1. La3Pt4Ga2 in C2/m: r2SCAN resistivity times mean free path along worst axis 24.0 ×10⁻¹⁶ Ω m²
2. rhombohedral hafnium indium carbide in No. 160: r2SCAN resistivity times mean free path along worst axis 185 ×10⁻¹⁶ Ω m²
3. tetragonal Zn$_{2}$La$_{2}$Ca in No. 127: r2SCAN resistivity times mean free path along worst axis 32.5 ×10⁻¹⁶ Ω m², spin polarisation of current -12 %
4. tetragonal CuFeSb in No. 129: r2SCAN resistivity times mean free path along worst axis 26.0 ×10⁻¹⁶ Ω m², spin polarisation of current 63 %
5. hexagonal Sn$_{3}$RhY$_{3}$Ge$_{2}$ in No. 189: r2SCAN resistivity times mean free path along worst axis 23.2 ×10⁻¹⁶ Ω m²
6. monoclinic GaRh$_{2}$Y$_{2}$ in No. 15: r2SCAN resistivity times mean free path along worst axis 49.8 ×10⁻¹⁶ Ω m²
7. tetragonal MnSc$_{2}$Ge$_{2}$ in No. 127: r2SCAN resistivity times mean free path along worst axis 25.3 ×10⁻¹⁶ Ω m²
8. monoclinic Ti$_{2}$PdS$_{4}$ in No. 12: r2SCAN resistivity times mean free path along worst axis 72.4 ×10⁻¹⁶ Ω m²
9. AsTe in P-3m1: r²SCAN+rVV10 resistivity times mean free path along worst axis 568 ×10⁻¹⁶ Ω m²
10. orthorhombic Au$_{3}$Ba$_{2}$P in No. 25: r2SCAN resistivity times mean free path along worst axis 48.9 ×10⁻¹⁶ Ω m²
11. tetragonal Co$_{8}$Mn$_{4}$Sm in No. 139: r2SCAN resistivity times mean free path along worst axis 23.7 ×10⁻¹⁶ Ω m², spin polarisation of current 70 %
12. orthorhombic Zr$_{2}$ScN$_{3}$ in No. 71: r2SCAN resistivity times mean free path along worst axis 12.5 ×10⁻¹⁶ Ω m²
13. Mg2RhGa in P63/mmc: r2SCAN resistivity times mean free path along worst axis 15.6 ×10⁻¹⁶ Ω m²
14. rhombohedral In$_{4}$Pt$_{2}$Pd in No. 166: r2SCAN resistivity times mean free path along worst axis 13.2 ×10⁻¹⁶ Ω m²
15. tetragonal Ga$_{5}$CoTa in No. 123: r2SCAN resistivity times mean free path along worst axis 29.8 ×10⁻¹⁶ Ω m²
16. tetragonal CoFe$_{4}$SiB$_{2}$ in No. 140: r2SCAN resistivity times mean free path along worst axis 13.0 ×10⁻¹⁶ Ω m², spin polarisation of current 56 %
17. GdRuIrSi2 in I-4m2: r2SCAN resistivity times mean free path along worst axis 22.3 ×10⁻¹⁶ Ω m²
18. monoclinic Pt$_{4}$Sc$_{3}$Y$_{2}$ in No. 14: r2SCAN resistivity times mean free path along worst axis 30.9 ×10⁻¹⁶ Ω m²
19. monoclinic IrYO$_{5}$ in No. 15: r2SCAN resistivity times mean free path along worst axis 56.0 ×10⁻¹⁶ Ω m²
20. Pd2Ag3Au2 in C2/m: r2SCAN resistivity times mean free path along worst axis 15.4 ×10⁻¹⁶ Ω m²
21. tetragonal ZnNb$_{4}$Ti in No. 123: r2SCAN resistivity times mean free path along worst axis 15.5 ×10⁻¹⁶ Ω m²
22. tetragonal BiPd$_{4}$Ba$_{2}$Sb$_{3}$ in No. 115: r²SCAN+rVV10 resistivity times mean free path along worst axis 72.5 ×10⁻¹⁶ Ω m²
23. tetragonal Ru$_{2}$ErSi$_{2}$ in No. 139: r2SCAN resistivity times mean free path along worst axis 15.9 ×10⁻¹⁶ Ω m²
24. SrCaNi4Sn2 in P-6m2: r2SCAN resistivity times mean free path along worst axis 49.8 ×10⁻¹⁶ Ω m²
25. Ni6AlAs in P4/mmm: r2SCAN resistivity times mean free path along worst axis 22.8 ×10⁻¹⁶ Ω m², spin polarisation of current 11 %
26. MgZr2Au2 in P4/mbm: r2SCAN resistivity times mean free path along worst axis 25.7 ×10⁻¹⁶ Ω m²
27. orthorhombic InNi$_{2}$Sc$_{2}$ in No. 65: r2SCAN resistivity times mean free path along worst axis 25.7 ×10⁻¹⁶ Ω m²
28. orthorhombic Al$_{5}$Ag$_{3}$Y$_{2}$ in No. 72: r2SCAN resistivity times mean free path along worst axis 21.4 ×10⁻¹⁶ Ω m²
29. tetragonal BiInAg$_{14}$ in No. 123: r2SCAN resistivity times mean free path along worst axis 16.0 ×10⁻¹⁶ Ω m²
30. Ca3Ag2AuIn3 in P-62m: r2SCAN resistivity times mean free path along worst axis 19.4 ×10⁻¹⁶ Ω m²
31. FeGeP6 in C2/m: r2SCAN resistivity times mean free path along worst axis 209 ×10⁻¹⁶ Ω m²
32. tetragonal In$_{8}$PtSc$_{2}$ in No. 123: r2SCAN resistivity times mean free path along worst axis 30.7 ×10⁻¹⁶ Ω m²